First-principles data

When V₂Co₃Ni (Cmmm) is calculated with PET-OMat-S (machine-learned potential), the formation enthalpy is -0.16 eV/atom.
We ran DD-PBE0 on C₄F₁₂P₂ (P-1) and found that its calculated minimum direct band gap is 7.718 eV.
When NaZnSeH (R-3m) (biaxially strained by +1.5% in the (11-20) plane) is calculated with PBEsol, the static dielectric constant is 10.9.
When HfSSe (P3m1) (at 4 GPa) is calculated with LDA, the average volume per atom is 20.3 Å³/atom.